Simulation summary

At the r²SCAN level, SrPd2ZnAl [#119] shows a bulk modulus K of 78 GPa. At the GGA-PBEsol level, ordered Ba0.5Ca0.5Cu2O3 [#11] shows a bulk modulus K of 56 GPa. According to PET-OMat-S (machine-learned potential), Fe4IrPd3 [P4/mmm] has a bulk modulus K of 143 GPa. At the SevenNet-l3i5+D3(BJ) (machine-learned potential) level, YInN2 [#12] (remark: without LO-TO splitting) shows a maximum zone-center phonon frequency (no LO-TO splitting) of 541 1/cm. According to HSE, Co4Sn [#166] has a total magnetic moment per atom of 1.75 μB per atom. At the r²SCAN level, Mg6WO8 [#225] shows a bulk modulus K of 146 GPa. According to r²SCAN, AuAl3In2Se8 [#81] (on the lattice of AgAl3In2Se8) has an energy at which optical absorption first reaches 10 per micrometre of 2.689 eV, a spectral reflectance at 589 nm of 23.06 %, a refractive index at 589 nm of 2.835, an imaginary part of the refractive index at 589 nm of 0.177, a refractive index at 193 nm of 2.409 and an imaginary part of the refractive index at 193 nm of 1.878. According to TM, CuTlTe2 [I-42d] has a DOS within ~0.2 eV of E_F of 0.101 states/eV per atom. At the r²SCAN level, Ca3Hf2Te7 [I4/mmm] shows an average volume per atom of 34.1 Å³/atom. According to HSE, Co2P2O7 (cobalt pyrophosphate) [#14] has a largest local spin magnetic moment μ_spin of 2.760 μ_B. According to rev-vdW-DF2, VReSe2Te2 [#187] has a ΔH_f of -0.19 eV atom⁻¹. According to PBEsol+DMFT, Mn2SnPb3 [#42] (+1.2% biaxial strain in the (001) plane) has a largest lasting magnetic moment of any d shell in the paramagnetic regime of 3.240 μ_B and a maximum equal-time d-shell moment of 3.447 μ_B.